First-principles data

CaBiVO5 [P21/c] | DFT (r2SCAN) | electron effective mass along the b axis 4.4 m0 | electron effective mass me* at 2° from c 8.6 m0 | conduction-band effective mass 2° off the bc-plane normal 19 m0
Ni3(BO3)2 [Pnnm] | r2SCAN+U | electron effective mass along the b axis 6.8 m0
Ca3Sm2UP6 [C2/m] | DFT (r2SCAN) | electron effective mass along the b axis 5.9 m0 | effective electron mass m*e (∥ [10−1]) 7.6 m0 | effective electron mass m*e (∥ [101]) 8.1 m0
MgInAlO4 [P4122] | DFT (r2SCAN) | conduction-band effective mass parallel to the ab plane 0.34 m0 | electron effective mass along the c axis 0.36 m0
SrPbBr4 [P2/m] | r2SCAN+rVV10 | electron effective mass along the b axis 0.35 m0 | electron effective mass me* at 4° from c 1.5 m0 | conduction-band effective mass 4° off the bc-plane normal 12 m0
Pb6In10S21 [C2/m] | DFT (r2SCAN) | electron effective mass along the b axis 0.42 m0 | effective electron mass m*e (∥ [101]) 0.71 m0 | electron effective mass me* at 26° from c 1.1 m0
RbScHBP2O9 [P-1] | DFT (r2SCAN) | electron effective mass at 5° from [1−10] 20 m0 | electron effective mass me* at 7° from c 32 m0
CaCrSi2O6 [Pbca] | r2SCAN+U | electron effective mass along the c axis 6.5 m0 | electron effective mass along a 18 m0 | electron effective mass along the b axis 38 m0
Sr4SbAsI2 [P2/m] | r2SCAN+rVV10 | electron effective mass along the b axis 0.39 m0 | electron effective mass at 3° from [101] 0.41 m0 | electron effective mass at 2° from [10−1] 0.46 m0
Na2MgCdCl6 [R3] | DFT (r2SCAN) | conduction-band effective mass parallel to the ab plane 0.58 m0 | electron effective mass along the c axis 0.47 m0
Rb2LiCaCl5 [Cmc2_1] | r2SCAN+rVV10 | electron effective mass along a 0.55 m0 | electron effective mass along the c axis 1.1 m0 | electron effective mass along the b axis 17 m0
KFeS2 [C2/c] | DFT (r2SCAN) | electron effective mass me* at 4° from c 2.2 m0 | conduction-band effective mass 4° off the bc-plane normal 10 m0 | electron effective mass along the b axis 25 m0
TlAc2OsO8 [P-1] | DFT (r2SCAN) | me* at 3° from a 1.2 m0 | electron effective mass at 5° from the normal to the ac plane 3.4 m0 | effective electron mass at 4° to the ab-plane normal 17 m0
C15H8BrNS2 [P-1] | r2SCAN+rVV10 | me* at 15° from a 2.3 m0 | electron effective mass at 15° from the normal to the ac plane 6.1 m0
ordered In0.5Al0.5N [I-42d] | DFT (r2SCAN) | conduction-band effective mass parallel to the ab plane 0.21 m0 | electron effective mass along the c axis 0.21 m0
SrFe3(CO3)4 [R3] | r2SCAN+U | conduction-band effective mass parallel to the ab plane 7.9 m0 | electron effective mass along the c axis 12 m0